Computed values

tetragonal GeNbNi (space group I4/mmm) by r²SCAN -> average imaginary part of the interband relative permittivity (800–2500 nm) 35
orthorhombic BaO5RhSr2 (space group Immm) by r²SCAN -> electron effective mass along [100] 1.6 mₑ, effective electron mass in the b direction 6.7 mₑ, electron mass parallel to the c-axis 37 mₑ
Na3V(SO4)3 (space group P-1) by r2SCAN+U -> C45 -2.2 GPa, C46 0.1 GPa, C56 -0.5 GPa
tetragonal Ca2Pd2Sc (space group P4/mbm) by r²SCAN -> average QTAIM atomic volume of Ca 14.7 Å3, average QTAIM atomic volume of Sc 21.1 Å3, average QTAIM atomic volume of Pd 32.8 Å3
SrAg3Si (space group P4/nmm) by r²SCAN -> density of electronic states at εF 0.48 per eV per atom
orthorhombic strontium gallate (SrGa2O4) (space group Ama2) by r²SCAN -> electron DOS mass mde 0.38 mₑ, NC (300 K) 5.9e+18 per cm³, energy of the next conduction band above the lowest one 1.98 eV, hole effective mass mp* 1.7 mₑ, valence-band density-of-states effective mass 1.8 mₑ, effective density of states in the valence band at 300 K 6.2e+19 per cm³
triclinic MgO4Ti2 (space group P1) by r²SCAN -> asymptotic Curie temperature 165 K
rhombohedral CoHf3Se6 (space group R-3) by r²SCAN -> compression modulus 59 GPa
orthorhombic La2Pd6Si (space group Immm) by r²SCAN -> CIE 1976 lightness 74, redness (a*) 2, b* coordinate in CIELAB colour space 4, chroma in the CIE L*a*b* colour space 4
orthorhombic Ag5AlMg6 (space group Immm) by r²SCAN -> compression modulus 68 GPa
MgIrIn (space group Fddd) by r²SCAN -> unscreened Drude ħω_p 3.56 eV, smallest principal Drude plasma energy ħω_p 2.34 eV, position of the lowest plasmon resonance 14.05 eV, quasi-static Q_LSPR (−ε1/ε2) at 633 nm 0.04, αs (opaque sample) 45 %, T_vis of a 10 nm film 42 %
monoclinic AgCa2Cu (space group P2_1/m) by r²SCAN (remark: metallic, and in good metals electrons carry most of the heat) -> Pugh's ratio B/G 2.25, vl 3.89 km/s, transverse wave speed cT 2.06 km/s, average elastic wave velocity vm 2.30 km/s, Debye temperature (ΘD) 233 K, amorphous limit of the lattice thermal conductivity 0.52 W/(m K)
triclinic C20H16Cl2N4O8Pt (space group P-1) by r2SCAN+rVV10 -> Cl-site Vzz 0.62 ×10²¹ V/m², Cl quadrupolar asymmetry parameter ηQ 0.59, absolute value of the nuclear quadrupole coupling constant of chlorine 1.23 MHz, highest Cl NQR frequency 0.647 MHz
CH3Cl3Te (space group P21/c) by r2SCAN+rVV10 shifted to the HSE06 gap -> index of refraction at 589 nm for light polarized 42° from the c-axis 1.88, nb(589 nm) 2.11, n (λ = 589 nm, E at 11° to a) 2.17
orthorhombic Ag2K3O4 (space group Cmcm) by r²SCAN -> energy above the ground-state hull 0.0 meV atom⁻¹, E_coh per atom 3.10 eV per atom, crystallographic density Dx 3.92 g/cm3
monoclinic Br5CuMn (space group C2/c) by r2SCAN+U+rVV10 -> density of electronic states at εF 0.33 per eV per atom
monoclinic La2NpRb3Te6 (space group C2/m) by HSE06 -> calculated band gap 1.82 eV
GaCr3Te6 (space group P3m1) by r2SCAN+rVV10 -> rigidity modulus 19.4 GPa, modulus of elasticity 51.1 GPa, Poisson's ratio σ 0.32, crystallographic density Dx 6.04 g/cm3, bulk modulus B 46.1 GPa, elastic anisotropy index Aᵁ 0.21
tetragonal Fe2OTe3Zn2 (space group P-4m2) by r²SCAN -> first-order pressure coefficient of the electronic gap -23.7 meV/GPa, calculated derivative of the band gap with respect to ln V 1.40 eV, calculated dE_g^dir/d ln V 1.77 eV, volume scaling exponent of the magnetic moment 0.40, bulk modulus B 59.1 GPa
tetragonal Ba2NiRhSi2 (space group P-4m2) by r2SCAN+rVV10 -> absolute value of the nuclear quadrupole coupling constant of nickel 4.80 MHz, highest Ni NQR frequency 2.40 MHz, Rh-site Vzz -2.88 ×10²¹ V/m², Rh quadrupolar asymmetry parameter ηQ 0.00, Si-site Vzz -0.88 ×10²¹ V/m², Si quadrupolar asymmetry parameter ηQ 0.82
Nb2Pd6Pt (space group C2/m) by r²SCAN -> 400–700 nm absorption cross section per volume of a sphere in water in the small-particle limit 9.1 μm²/μm³, 700–1350 nm absorption cross section per volume of a sphere in water in the small-particle limit 3.7 μm²/μm³
tetragonal GaPdSb (space group P4_2/mmc) by r²SCAN -> formation energy from the elements -0.32 eV per atom
monoclinic Al3Hf2Si2 (space group C2/m) by r²SCAN -> CIE 1976 lightness 78, redness (a*) 2, b* coordinate in CIELAB colour space -2, chroma in the CIE L*a*b* colour space 3
orthorhombic CoCuZr2 (space group Amm2) by r²SCAN (remark: elastically unstable) -> C44 -10.3 GPa, C55 81.4 GPa, C66 76.2 GPa